First-principles data

orthorhombic Cd2SbAs(100) in #29 was studied in r2SCAN+rVV10, where its surface energy equals 0.55 J/m2.

Within r2SCAN+U, triclinic K2BaNi3O6 in #2 is found to have a bulk modulus of 63 GPa.

Within r2SCAN meta-GGA, tetragonal Mg2AuGa8(113) in #123 is found to have a work function of 4.12 eV.

monoclinic ScNbO4 in #14 (wavelength: 193) was studied in HSE06 with independent particles, where its absorption coefficient at 193 nm on HSE06's bands equals 84.19 per μm, its electronic permittivity by independent particles on HSE06's bands equals 4.57 and its Abbe number on HSE06's bands equals 25.3.